DFT results

Task: estimate the r²SCAN result for Ca2In (space group Pnma, orthorhombic).
Answer: formation energy per atom -0.47 eV atom⁻¹

Task: estimate the HSE06 result for PbS (space group Pnma, orthorhombic).
Answer: calculated min. direct gap 1.75 eV and calculated Eg (with SOC) 1.32 eV
When PbS (Fm-3m) is measured, the band gap is 0.41 eV (bulk). When PbS (rocksalt, Fm-3m) is measured, the smallest direct gap is 0.41 eV (300 K, direct).

Q: What does r2SCAN, static, by perturbation theory give for CsTaO2(OH)2 (space group P31m)?
A: The static powder SHG coefficient is 4.24 pm/V and the static second-harmonic d coefficient for like polarizations in the most favorable direction is 7.49 pm/V.

Task: estimate the r2SCAN+rVV10 result for YRh3Si2 (space group Imma, orthorhombic).
Answer: energy width of the hyperbolic regime 0.00 eV, chroma in the L*a*b* color space 10, CIELAB L* 78, CIELAB a* -3, b* color value (+ yellow, − blue) 9 and lowest principal plasma energy 1.92 eV

Task: estimate the r2SCAN+rVV10 result for YSeS (space group P4/nmm, tetragonal).
Answer: lowest principal plasma energy 0.85 eV, solar absorptance of a flat surface 43 %, quasi-static Q_LSPR (−ε1/ε2) at 1064 nm 7.49, reflectivity R(λ = 1064 nm) 72 %, visible light transmittance of a film 10 nm thick 86 % and difference in reflectivity between polarization directions at a wavelength of 1064 nm 73 points

Q: What does PBEsol give for W2BeB3 (space group Pmm2, orthorhombic)?
A: The rigidity modulus is 183 GPa and the tensile modulus is 457 GPa.

Task: estimate the HSE06 result for Cs3ReN3 (space group C2/m, monoclinic).
Answer: calculated bandgap energy 1.82 eV

Task: estimate the r²SCAN result for Pd2ZnAl (space group P4/mmm, tetragonal).
Answer: net spin moment 0.00 μB/atom